DFT results

Task: estimate the PBEsol at r²SCAN's lattice result for a V(Hf)-H(i) pair in zircon-type HfSiO4 (charge -3, C1 symmetry, local vibrational mode: the only one, mainly a stretch of O-H).
Answer: wave number within the harmonic approximation 3337 1/cm

Task: estimate the rev-vdW-DF2 result for the band of the bend of OH bonded to Si (mixed with the motion of the slab's own bonds; Si-O stretch of OH bonded to Si; the higher in wavenumber of 2 such; 4 modes per cell) at the reacting site before the step O-H* + Hf(OMe)4 → O-Hf(OMe)3* + MeOH on α-cristobalite SiO2(101) with 4.9 single silanols per nm² (1.6 nm² cell) (remark: such values missed their lab check in r2SCAN+rVV10).
Answer: intensity-weighted harmonic frequency ΣI_iω_i/ΣI_i 963 1/cm

Q: What does PBEsol at r²SCAN's lattice give for an Al(Si)-O(i) pair in Si (charge +1, C2v symmetry, local vibrational mode: the highest of 3, shared by the defect's O and Al)?
A: The harmonic frequency calculated in the 64-atom host supercell with one k-point is 620 1/cm.

Task: estimate the PBEsol at r²SCAN's lattice result for interstitial H next to interstitial H in 4H-SiC [P63mc] (4H polytype, charge 0, C3v symmetry, local vibrational mode: the 3rd highest of 3, mainly a rattling of the whole H2 molecule).
Answer: wave number within the harmonic approximation 978 1/cm

Q: What does r²SCAN+rVV10 give for the band of the bend of OH bonded to two Al (mixed with the symmetric N-C stretch of CH3 bonded to N; rock of CH3 bonded to N; the higher in wavenumber of 2 such; 2 modes per cell) at the reacting site after the step O-H* + SiMe2(NMe2)2 → O-SiMe2(NMe2)* + HNMe2 on hydroxylated α-Al2O3(0001), with 15.3 bridging OH per nm² (1.4 nm² cell) (remark: such values missed their lab check in r2SCAN+rVV10; the product may have lower forms)?
A: The intensity-weighted harmonic frequency ΣI_iω_i/ΣI_i is 1004 1/cm and the harmonic freq. (deuterated, H → D) is 778 1/cm.

Q: What does PBEsol give for the band of the Si-F stretch of F bonded to Si (mixed with the motion of the slab's own bonds; 9 modes per cell) on β-Si3N4(0001) with 6.0 F and 6.0 NH per nm² (1.5 nm² cell) (remark: such values missed their lab check in r2SCAN+rVV10)?
A: The intensity-weighted harmonic frequency ΣI_iω_i/ΣI_i is 858 1/cm.

Task: estimate the PBEsol result for the band of the umbrella of CH3 bonded to N (6 modes per cell) at the reacting site after the step Ge-H* + Hf(NMe2)4 → Ge-Hf(NMe2)3* + HNMe2 on H-terminated Ge(100)-(2×1) (one H per dimer atom) (computational cell 1.3 nm² in area) (remark: the product may have lower forms).
Answer: intensity-weighted harmonic frequency ΣI_iω_i/ΣI_i 1382 1/cm

Task: estimate the r²SCAN+rVV10 result for the band of the antisymmetric C-H stretch of CH3 bonded to N (the higher in wavenumber of 2 such; 2 modes per cell) at the reacting site after the step O-H* + SiMe2(NMe2)2 → O-SiMe2(NMe2)* + HNMe2 on hydroxylated m-HfO2(-111) with 2.3 terminal and 2.3 bridging OH groups per nm² (computational cell 1.3 nm² in area) (remark: such values missed their lab check in r2SCAN+rVV10; the product may have lower forms).
Answer: intensity-weighted harmonic frequency ΣI_iω_i/ΣI_i 3130 1/cm, Morse-estimated fundamental ν_01 3004 1/cm and harmonic freq. (deuterated, H → D) 2319 1/cm

Task: estimate the r2SCAN result for a F(i)-H(i) pair in GaN (charge 0, Cs symmetry, local vibrational mode: the 8th highest of 8, mainly a stretch of Ga-F, in a phonon gap) (remark: its lab check passed, but had no case like this).
Answer: wave number within the harmonic approximation 417 1/cm

Q: What does r2SCAN give for S on O's site next to interstitial H in beta-Ga2O3 [C2/m] (charge +1, at a 3-fold site of O, C1 symmetry, local vibrational mode: the 2nd highest of 2, a bend or wag of H across its bond to O) (remark: the structure may be metastable in r2SCAN)?
A: The wave number within the harmonic approximation is 1001 1/cm and the harmonic frequency ω with an O atom 0.98 Å away from the defect's H labeled as ¹⁸O instead of ¹⁶O is 998 1/cm.

Task: estimate the r²SCAN+rVV10 result for the band of the rock of CH3 bonded to Si (the highest in wavenumber of 3 such; 3 modes per cell) at the reacting site after the step O-H* + SiMe3(NMe2) → O-SiMe3* + HNMe2 on (0001) facet of hexagonal wurtzite ZnO hydroxylated to 5.6 bridging OH sites per nm² (computational cell 1.1 nm² in area) (remark: such values missed their lab check in r2SCAN+rVV10; the slab has an unscreened polarization field; the product may have lower forms).
Answer: intensity-weighted harmonic frequency ΣI_iω_i/ΣI_i 837 1/cm and harmonic freq. (deuterated, H → D) 717 1/cm

Task: estimate the r²SCAN+rVV10 result for the band of the antisymmetric N-H stretch of weakly hydrogen-bonded NH2 bonded to Al (2 modes per cell) at the reacting site before the step N-H* + SiMe3(NMe2) → N-SiMe3* + HNMe2 on (10-10) face of AlN whose topmost Al atoms each carry one NH2 and whose topmost N atoms each carry one H (computational cell 0.9 nm² in area).
Answer: intensity-weighted harmonic frequency ΣI_iω_i/ΣI_i 3556 1/cm and harmonic freq. (deuterated, H → D) 2614 1/cm